Formula  Symmetry  Method  Remark  Result
ordered Sr0.8Ca0.2H2  R-3m  r2SCAN shifted to the HSE06 gap  -  long-wavelength index of refraction 1.80; electronic dielectric constant 3.22; index of refraction n for 589 nm light 1.85; long-wavelength birefringence 0.001; optical birefringence at 589 nm 0.002; direct absorption edge (α = 1 μm⁻¹) 4.06 eV
La9Sb16Br3  P6_3/m  r2SCAN+rVV10 shifted to the HSE06 gap  -  ordinary refractive index at 589 nm 2.67; n (E ∥ c, λ = 589 nm) 2.69
intermetallic Ca2InSn  P4/mmm  r2SCAN  -  formation energy -0.64 eV atom⁻¹
Sc3CuC4  Immm  r2SCAN  metallic, and in good metals electrons carry most of the heat  Pugh's ratio B/G 1.59; longitudinal elastic wave velocity (v_l) 8.21 km s⁻¹; transverse wave speed c_T 4.80 km s⁻¹; Debye sound velocity v_D 5.33 km s⁻¹; Debye temperature 703 K; amorphous limit of the lattice thermal conductivity 2.0 W/mK
SrPbHg2F8  I-4m2  r2SCAN shifted to the HSE06 gap  -  long-wavelength index of refraction 1.73; electronic dielectric constant 2.99; index of refraction n for 589 nm light 1.77; long-wavelength birefringence 0.001; optical birefringence at 589 nm 0.002; V-number 28
intermetallic Fe4PdPt  F-43m  r2SCAN  -  N(E_F) with SOC 0.47 per eV per atom
KFeTiSe3 (potassium iron titanium selenide)  P2_1/m  HSE06  -  calculated bandgap energy 1.05 eV
HgNi2TeO6  R3  r2SCAN+U  -  Te-site V_zz 2.72 ×10²¹ V/m²; η_Q(Te) 0.00